We ran GGA-PBE on ordered Sc0.5Al0.5N (I41/amd, tetragonal) (P = 9 GPa) and found that its enthalpy relative to the P4/mmm structure is -63.53 meV/atom.
We ran r²SCAN on O6Pb2TiZr (P4mm, tetragonal) (P = 2.5 GPa) and found that its enthalpy relative to the P4/mmm structure is -31.87 meV/atom.